formula, space group, theory, result
scandium titanium tin nitride ScTi3Sn2N2, P3m1, r2SCAN meta-GGA, elastic constant C11 240 GPa; elastic constant C12 87.7 GPa; elastic constant C13 78.2 GPa; elastic constant C33 276 GPa; elastic constant C44 89.3 GPa; elastic constant C14 -0.8 GPa
Fe3O10P2, P2_1/c, r²SCAN+U, elastic constant C44 68.4 GPa; elastic constant C55 51.0 GPa; elastic constant C66 68.7 GPa; elastic constant C15 17.7 GPa; elastic constant C25 19.2 GPa; elastic constant C35 -3.8 GPa
intermetallic Ca5Pd4Au, P4/mmm, r2SCAN meta-GGA, elastic constant C11 93.4 GPa; elastic constant C12 45.9 GPa; elastic constant C13 42.3 GPa; elastic constant C33 92.3 GPa; elastic constant C44 26.8 GPa; elastic constant C66 26.0 GPa
intermetallic Cu2AgZn6, C2/m, r2SCAN meta-GGA, elastic constant C44 78.5 GPa; elastic constant C55 53.1 GPa; elastic constant C66 88.7 GPa; elastic constant C15 -30.5 GPa; elastic constant C25 -2.8 GPa; elastic constant C35 24.1 GPa
SrRh2O6, P-31m, r2SCAN meta-GGA, elastic constant C11 202 GPa; elastic constant C12 110 GPa; elastic constant C13 67.3 GPa; elastic constant C33 106 GPa; elastic constant C44 41.0 GPa; elastic constant C15 14.1 GPa
intermetallic CaCuGa4, Cmcm, r2SCAN meta-GGA, elastic constant C44 35.2 GPa; elastic constant C55 52.9 GPa; elastic constant C66 28.8 GPa
ZrGeSe3S, Cmc2_1, r²SCAN+rVV10, elastic constant C11 122 GPa; elastic constant C12 15.2 GPa; elastic constant C13 14.9 GPa; elastic constant C22 32.2 GPa; elastic constant C23 16.8 GPa; elastic constant C33 71.7 GPa
intermetallic Y2HfZn6, P6/mmm, r2SCAN meta-GGA, elastic constant C11 184 GPa; elastic constant C12 44.2 GPa; elastic constant C13 57.9 GPa; elastic constant C33 113 GPa; elastic constant C44 55.4 GPa
BiBaAsO6, P312, r2SCAN meta-GGA, elastic constant C11 199 GPa; elastic constant C12 101 GPa; elastic constant C13 50.0 GPa; elastic constant C33 112 GPa; elastic constant C44 34.5 GPa; elastic constant C15 -16.0 GPa
Sr5N2S2, C2/m, r²SCAN+rVV10, elastic constant C44 35.3 GPa; elastic constant C55 36.3 GPa; elastic constant C66 31.6 GPa; elastic constant C15 0.9 GPa; elastic constant C25 -5.9 GPa; elastic constant C35 13.1 GPa
scandium iron boride ScFe4B, P6/mmm, r2SCAN meta-GGA, elastic constant C11 274 GPa; elastic constant C12 102 GPa; elastic constant C13 98.3 GPa; elastic constant C33 321 GPa; elastic constant C44 88.5 GPa
CaAuF6, P-1, r2SCAN meta-GGA, elastic constant C11 81.6 GPa; elastic constant C12 11.1 GPa; elastic constant C13 30.6 GPa; elastic constant C22 61.7 GPa; elastic constant C23 48.5 GPa; elastic constant C33 80.9 GPa
intermetallic Ba7SrPd3, Cm, r²SCAN+rVV10, elastic constant C11 24.2 GPa; elastic constant C12 6.3 GPa; elastic constant C13 5.7 GPa; elastic constant C22 25.8 GPa; elastic constant C23 8.3 GPa; elastic constant C33 26.3 GPa
SrMg8Pd4, I4/mmm, r2SCAN meta-GGA, elastic constant C11 122 GPa; elastic constant C12 42.6 GPa; elastic constant C13 29.4 GPa; elastic constant C33 153 GPa; elastic constant C44 14.1 GPa; elastic constant C66 17.5 GPa
intermetallic MnCo2Ga8, Cmmm, r2SCAN meta-GGA, elastic constant C11 170 GPa; elastic constant C12 60.3 GPa; elastic constant C13 8.3 GPa; elastic constant C22 223 GPa; elastic constant C23 65.0 GPa; elastic constant C33 185 GPa
NH4Gd(C2O4)2·H2O, P2/c, r²SCAN+rVV10, elastic constant C44 13.6 GPa; elastic constant C55 42.3 GPa; elastic constant C66 11.6 GPa; elastic constant C15 12.0 GPa; elastic constant C25 6.1 GPa; elastic constant C35 1.2 GPa